When trimethylaluminium adsorbed on a full inhibitor layer of (dimethylamino)trimethylsilane (bound by SiMe3(NMe2) → SiC5H14N* + ½ H2; 2.0 per nm²) on clean W(110) surface (1.48 nm² cell) is calculated with r2SCAN+rVV10, the smallest separation between an Al atom of the molecule and an C atom of an inhibitor is 2.67 Å, the height of the precursor Al atom above the topmost heavy atom of the undisturbed layer is 1.5 Å and the sum of the Bader net atomic charges over the adsorbed molecule is -0.01 e.